{"formula": "aqueous [Ru(C2H8N2)(H2O)4]³⁺ ion", "case": "octahedral, doublet, ligand bound by 2 amine N; ligand, in any protonation state: ethylenediamine", "xc": "ωB97M-V/SMD//B3LYP-D4 with no outer waters", "Ru–N(amine) Wiberg bond index": 0.51, "lowest Wiberg index between ruthenium and an aqua ligand": 0.29, "highest WBI among the Ru–H2O bonds": 0.41}
{"formula": "aqueous [Ru(CH5N)(H2O)5]³⁺", "case": "octahedral, doublet, ligand bound by 1 amine N; ligand, in any protonation state: methylamine", "xc": "ωB97M-V/SMD//B3LYP-D4 with no outer waters", "Ru–N(amine) Wiberg bond index": 0.51, "lowest Wiberg index between ruthenium and an aqua ligand": 0.28, "highest WBI among the Ru–H2O bonds": 0.40}